When CaSb$_{2}$HfO$_{6}$ (space group R3, rhombohedral) is calculated with MACE-MPA-0 (machine-learned potential), the volume is 16.9 Å³ per atom.
We ran DFT-r2SCAN on AlHfNbO$_{6}$ (space group P$\bar{3}$1c, trigonal) and found that its enthalpy of formation is -3.10 eV atom⁻¹.